Q: What does r2SCAN give for Gd10Si8O3 in P6/mmm, hexagonal?
A: The C11 is 166 GPa, the C12 is 55.8 GPa, the C13 is 51.1 GPa, the C33 is 245 GPa and the C44 is 65.5 GPa.

Q: What does r2SCAN give for Sc2Hf3Co2 in C2/m, monoclinic?
A: The C44 is 54.3 GPa, the C55 is 45.2 GPa, the C66 is 57.6 GPa, the C15 is -1.6 GPa, the C25 is 4.7 GPa and the C35 is 4.1 GPa.

Q: What does r2SCAN give for TiVC in Pnma, orthorhombic?
A: The C11 is 386 GPa, the C12 is 95.0 GPa, the C13 is 77.0 GPa, the C22 is 412 GPa, the C23 is 99.0 GPa and the C33 is 352 GPa.

Q: What does r2SCAN give for ZnInON in Pmc21, orthorhombic?
A: The C44 is 37.2 GPa, the C55 is 44.5 GPa and the C66 is 48.0 GPa.

Task: estimate the r2SCAN result for Y5GaS4 in I4/m.
Answer: C16 22.8 GPa

Task: estimate the r²SCAN+rVV10 result for BaCaSiS4 in P21/m, monoclinic (remark: elastically unstable).
Answer: C11 75.5 GPa, C12 19.3 GPa, C13 30.0 GPa, C22 75.4 GPa, C23 18.3 GPa and C33 94.2 GPa

Q: What does r2SCAN give for Ca3Cu4Ga2 in C2/m, monoclinic?
A: The C44 is 45.6 GPa, the C55 is 19.0 GPa, the C66 is 23.7 GPa, the C15 is -12.2 GPa, the C25 is 8.2 GPa and the C35 is 9.5 GPa.

Task: estimate the r2SCAN result for CaPd2In in P63/mmc, hexagonal.
Answer: C11 139 GPa, C12 71.3 GPa, C13 40.5 GPa, C33 80.3 GPa and C44 28.4 GPa

Q: What does r2SCAN give for AgInHfS3 in Cmcm, orthorhombic?
A: The C44 is 19.7 GPa, the C55 is 26.7 GPa and the C66 is 21.5 GPa.

Task: estimate the r²SCAN+U result for Y2V3O9 in P21.
Answer: C46 -0.8 GPa

Q: What does r2SCAN give for Sr2GaSn in P21/m?
A: The C46 is 2.7 GPa.

Task: estimate the r2SCAN result for Zr8Co2N in C2/m, monoclinic.
Answer: C11 185 GPa, C12 60.6 GPa, C13 77.4 GPa, C22 218 GPa, C23 87.7 GPa and C33 173 GPa

Task: estimate the r2SCAN result for La2MgAu3Ga4 in P-4m2, tetragonal.
Answer: C11 144 GPa, C12 46.9 GPa, C13 77.5 GPa, C33 122 GPa, C44 48.3 GPa and C66 31.3 GPa

Task: estimate the r2SCAN result for wesselsite (SrCuSi4O10).
Answer: C11 206 GPa, C12 97.1 GPa, C13 63.7 GPa, C33 113 GPa, C44 25.3 GPa and C66 59.1 GPa

Q: What does r2SCAN give for ZrSn3 in Cmcm, orthorhombic?
A: The C44 is 42.9 GPa, the C55 is 62.9 GPa and the C66 is 35.2 GPa.

Q: What does r2SCAN give for MgSn2O5 in Cmcm, orthorhombic?
A: The C44 is 69.6 GPa, the C55 is 78.7 GPa and the C66 is 36.7 GPa.